With r2SCAN+rVV10, we obtain for Cs2RbPd3In5 (P-3m1) a Wulff shape elongation of 1, a Wulff shape flatness of 6.24, a Wulff area fraction of the main facet family of 77 %, a Wulff-shape surface energy Σγ_hkl A$_{hkl}$/ΣA_hkl of 0.17 J m⁻² and a formation energy E$_f$ of 5 nm NPs of -0.272 eV atom⁻¹.

With r²SCAN, we obtain for CoRu2Zn (P-6m2) a volume per atom of 12.9 A^3/atom.

With r²SCAN, we obtain for monoclinic HfSnO$_4$(11-1) surface (P2/c, monoclinic) an ionization potential (IP) of 7.20 eV.

With r²SCAN, we obtain for the (100) surface of BiPdSe (P213) (slab: large) a meta-GGA (r2SCAN) adsorption energy for *H of 0.03 eV, a ΔE$_{ads}$(CO) at the r²SCAN level of -0.68 eV and a r2SCAN adsorption energy of H relative to that of CO of 0.71 eV.

Calculations on a neutral vacant O site in rhombohedral Ca$_2$HfZrO$_6$ (R3, rhombohedral) (oxygen-rich environment) with r²SCAN yield an energy of formation of 7.12 eV.

Calculations on tetragonal KGa$_2$TiSbO$_8$ (P4$_2$/m, tetragonal) with r²SCAN yield a magnetic moment of 0.00 Bohr magnetons per atom.

Calculations on monoclinic Cu$_2$GaS$_3$(30-1) surface (Cc, monoclinic) with r²SCAN (remark: on the second side of (30−1), with the saddle 0.24 eV below the gas) yield an activation barrier E$_a$ for dissociative adsorption of H$_2$O(g) calculated with the r2SCAN functional of 0.00 eV.

Calculations on In on Ge's site in Bi2GeO5 (Cmc21) with the study of a defect (r2SCAN, against HSE06's band edges, with one trapped carrier's self-interaction removed) yield a defect formation energy for a midgap Fermi level, minimized over the allowed atomic chemical potentials of 0.67 eV.